{"formula": "bare molybdenum(110)", "case": "MoOCl4 adsorbed on a full inhibitor layer of acetic acid (bound by AcOH → C2H3O* + O* + ½ H2; 3.9 per nm²), 1.54 nm² surface unit cell", "xc": "r2SCAN+rVV10", "shortest Cl–Mo distance between the molecule and the surface (Cl in the molecule, Mo in the surface) [Å]": 2.61, "height of the precursor Mo atom above the topmost heavy atom of the undisturbed layer [Å]": 0.9, "Bader charge of the adsorbate [e]": -0.79}
{"formula": "perovskite-phase NaTaO3", "case": "pseudomorphic (001) layer, equibiaxial strain +1%, crystal symmetry P21/m, pseudocubic axis convention a ≤ b", "xc": "PBEsol on r2SCAN+rVV10 geometries", "remark": "not checked against measurements", "mean Born effective charge Z*aa of Na [e]": 1.09, "mean sodium dynamical effective charge along the b axis [e]": 1.08, "average Born effective charge of Na along the c axis [e]": 1.08, "mean Born effective charge Z*aa of Ta [e]": 8.37, "mean tantalum dynamical effective charge along the b axis [e]": 8.35, "average Born effective charge of Ta along the c axis [e]": 8.34}
{"formula": "Si-for-C substitution in the near-interface region of the SiO2/4H-SiC(11-20) stack", "case": "on the 4H-SiC side, 3.7 Å from interface 2, site with 4 Si nearest neighbors", "xc": "HSE06", "remark": "one site in one model", "spin-only total magnetic moment of the supercell, charge state 0 [μB]": 0.00, "d(Si–Si), shortest bond of the Si atom, q = 0 [Å]": 2.153, "IAO atomic charge of Si for the defect in charge state 0 [e]": -0.27}
{"formula": "Ru_n (n = 2) on an α-cristobalite SiO2(101) slab carrying 4.9 surface Si-CH3 units per nm²", "case": "lowest-energy structure found, unreacted with the surface", "xc": "HSE06+D3(BJ)//r2SCAN+rVV10", "remark": "the same calculation in r2SCAN+rVV10 missed its lab check; may include a change of the surface itself; rests on an intact structure that is metastable against reacting with the surface", "cluster binding energy per atom vs. separated adatoms on the surface (positive = bound) [eV]": 0.77, "adatom detachment energy (one atom, final state an isolated adatom) [eV]": 1.55, "binding energy per atom relative to free atoms (positive = bound) [eV]": 1.38}
{"formula": "4H-SiC", "sg": "P63mc", "case": "F on C's site next to P on C's site, in its lowest form at each charge", "xc": "DD-r2SCAN", "remark": "not checked against measurements", "transition level ε(+/2+) measured from the VBM [eV]": 2.54, "pressure coefficient of ε(+2/+1) − EV [meV/GPa]": 11, "pressure coefficient of EC − ε(+2/+1) [meV/GPa]": -8}
{"formula": "gas-phase reaction MoO2HCl → MoO2 + HCl", "xc": "ωB97M(2)//PBE0-D3(BJ)", "remark": "not checked against measurements", "enthalpy change of the reaction at 298 K [kJ/mol]": 314.9}
{"formula": "Br3GaLa3", "sg": "Pm-3m", "case": "r2SCAN lattice parameters and atomic positions", "xc": "LAK", "remark": "without dispersion, so weakly bound layers or chains may lie too far apart", "ρ₀λ product (constant mean free path approximation) [×10⁻¹⁶ Ω m²]": 47.0}
{"formula": "cleavage of the CHFBr–I bond in gas-phase CHFBrI", "xc": "B2GP-PLYP-D3(BJ)//ωB97X-D3(BJ)", "remark": "not checked against measurements", "BDE(0 K) [eV]": 2.04}